Simulation summary

rock-salt barium oxide (#225) by HSEsol -> net magnetic moment μ 0.00 μ_B/atom
tetragonal Os1 Pb1 Sc2 (#123) by r²SCAN -> bulk modulus B_0 87 GPa
tetragonal Ac1 Bi1 Se1 (#139) by r2SCAN+rVV10 -> volume per atom 31.6 Å^3/atom
monoclinic Ge2 Mn1 Se4 (#8) by r2SCAN+rVV10 -> mass per unit volume 5.45 g/cm3, energy relative to competing phases 57 meV per atom, cohesion energy 3.61 eV atom⁻¹, total DOS at the Fermi energy 0.28 per eV per atom